First-principles data

At the harmonic transition-state theory on r2SCAN+rVV10//rev-vdW-DF2 level, the reaction Ru(PF3)5* → Ru(PF3)4* + PF3* on Ru(0001) precovered with 2.5 I per nm² (1.59 nm² cell) (remark: the same calculation in rev-vdW-DF2 missed its lab check on clean surfaces' barriers; the layer has a lower arrangement that the search missed; the search may have missed a lower arrangement of the layer; the saddle is mainly another motion than the bond's breaking; may be too fast, as any rise to the separated fragments isn't counted; a reactant or product has no intact minimum; further bonds break past the saddle) shows a log10 of the forward rate constant in s⁻¹ at 200 °C of 8.0, a log10 of the forward rate constant in s⁻¹ at 300 °C of 8.6, a log10 of the forward rate constant in s⁻¹ at 400 °C of 9.0 and a log10 of the reactive sticking probability at 300 °C, assuming no blocking by the layer of -1.4. According to harmonic transition-state theory on rev-vdW-DF2, the surface reaction CH₃CH₂CHCH₂_ads → CH₃CHCHCH₂_ads + H_ads on single-crystal Mo(110) (remark: this method missed its lab check on barriers) has a log10 of the forward rate constant in s⁻¹ at 200 °C of 11.0, a log10 of the forward rate constant in s⁻¹ at 300 °C of 11.5, a log10 of the forward rate constant in s⁻¹ at 400 °C of 11.9, a log₁₀(k_−1/s⁻¹), reverse step, per site with θ = 1 for each reacting adsorbate, T = 300 °C of 5.5 and a log10 of the reaction probability per incident gas molecule at 300 °C of 0.0.